DFT results

When Zr6Nb2O17 (#5) is calculated with DFT-r2SCAN, the electron effective mass along c is 4.2 m_0 and the b-axis electron effective mass is 17 m_0. We ran r2SCAN+rVV10 on Na3Bi2USe6 (#12) and found that its electron effective mass me* at 2° from the (001) normal is 10 m_0 and its conduction-band effective mass normal to that direction is 0.44 m_0. We ran DFT-r2SCAN on Ba2GdTaO6 (C2/m) and found that its b-axis electron effective mass is 0.47 m_0, its electron effective mass along a direction 2° from [001] is 0.53 m_0 and its mn* at 2° to the bc-plane normal is 2.7 m_0. When SrMn(PO4)2 (#12) is calculated with r2SCAN+U, the b-axis electron effective mass is 10 m_0 and the effective mass of electrons at an angle of 41° to the crystallographic a axis is 16 m_0.